- N vacancy near the amorphous Al2O3/amorphous Si3N4 interface, 5.2 Å into the amorphous Si3N4 from interface 2, at a site bonded to 3 Si: HSE06 (remark: one site in one model; a metastable level; this method missed its lab check) defect level (+1/0) above E_V of a-Al2O3 4.62 eV, (+1/0) charge transition level below the CBM of amorphous Al2O3 0.82 eV, defect level (0/-1) above E_V of a-Si3N4 2.15 eV, (0/-1) charge transition level below the CBM of amorphous Si3N4 2.30 eV, defect level (0/-1) above E_V of a-Al2O3 4.27 eV, (0/-1) charge transition level below the CBM of amorphous Al2O3 1.17 eV
- O vacancy near the interface of orthorhombic HfO2(100) on amorphous Al2O3, 5.8 Å into the orthorhombic HfO2 from interface 2, at a site bonded to 3 Hf: HSE06 (remark: one site in one model; this method missed its lab check) defect level (+1/0) above E_V of a-Al2O3 3.58 eV, (+1/0) charge transition level below the CBM of amorphous Al2O3 1.86 eV, (0/-2) charge transition level above the VBM of orthorhombic HfO2 5.39 eV, (0/-2) charge transition level relative to the o-HfO2 CBM, measured downward 0.64 eV, defect level (0/-2) above E_V of a-Al2O3 4.83 eV, (0/-2) charge transition level below the CBM of amorphous Al2O3 0.61 eV
- an O vacancy near the interface of amorphous Al2O3 on amorphous SiO2, 5.2 Å into the amorphous Al2O3 from interface 1: TASK (remark: one site in one model; the same calculation in HSE06 missed its lab check) defect level (0/-2) above E_V of a-Al2O3 4.58 eV